r²SCAN+U predicts that Ba2CmMoO6 in P-1 has an atomic volume of 15.4 A^3/atom.

r²SCAN+rVV10 predicts that BaMgS2 in Pmmn has an atomic volume of 25.2 A^3/atom.

r²SCAN+rVV10 gives Cs4SnGe3Cl12 in Im-3m an atomic volume of 29.9 A^3/atom.

r²SCAN+U predicts that GeNiO6Tl2 in C2/m has an atomic volume of 11.2 A^3/atom.

r²SCAN gives CaMnRhSi2 in I-4m2 an atomic volume of 16.6 A^3/atom.

r²SCAN predicts that AgGdSi in P-62m has an atomic volume of 20.4 A^3/atom.

r²SCAN+rVV10 predicts that Ga2S4Zn in R-3m has an atomic volume of 20.1 A^3/atom.

r²SCAN gives PdSiV in Pnma an atomic volume of 14.2 A^3/atom.

r²SCAN predicts that AlMoV2 in P42/mmc has an atomic volume of 14.2 A^3/atom.

r²SCAN gives Ag3CdF6 in P21/c an atomic volume of 14.8 A^3/atom.

r²SCAN predicts that BSe4Y5 in I4/m has an atomic volume of 23.3 A^3/atom.

r²SCAN+rVV10 gives Ag5Cl12Mg in C2/m an atomic volume of 23.1 A^3/atom.

r²SCAN+rVV10 predicts that AuBi2Pu in P4/nmm has an atomic volume of 26.0 A^3/atom.

r²SCAN gives Ba6In8Mg15 in Fm-3m an atomic volume of 30.8 A^3/atom.

r²SCAN gives Cr3Si4 in I4/mmm an atomic volume of 11.6 A^3/atom.

r²SCAN predicts that NdCdTl in P63/mmc has an atomic volume of 26.8 A^3/atom.

r²SCAN predicts that Al3GaRh2Sc2 in Cm has an atomic volume of 16.9 A^3/atom.

r²SCAN predicts that BCo4Tb in P6/mmm has an atomic volume of 12.3 A^3/atom.

r²SCAN+U gives Cl6NpTl3 in P21/c an atomic volume of 33.3 A^3/atom.

r²SCAN+U gives MgMnO12V4 in C2 an atomic volume of 13.5 A^3/atom.

r²SCAN+U gives MgMnVO4 in C2221 an atomic volume of 10.9 A^3/atom.

r²SCAN gives Sr2ZnTe2F2 in P-4m2 an atomic volume of 24.0 A^3/atom.

r²SCAN predicts that Y2Fe2B2C in C2/m has an atomic volume of 13.3 A^3/atom.

r²SCAN+rVV10 predicts that Ce3Rb3S8Y in R-3m has an atomic volume of 30.2 A^3/atom.